{"compound": "TeS", "space_group": "C2", "method": "optB88-vdW", "remark": "doubtful: the cell and its end members may not have kept one structure", "mixing energy relative to S and Te in the P3221 structure [meV/atom]": 13.78}